## palmierite-type Ba<sub>3</sub>Nb<sub>2</sub>O<sub>8</sub>, -3% biaxial strain in the (10-10) plane
GGA-PBEsol results
wavenumber of the lowest-lying optical phonon at the Brillouin zone centre (negative if imaginary): -67.21 cm⁻¹
average ε<sub>∞</sub>: 3.942
directionally averaged long-wavelength refractive index: 1.985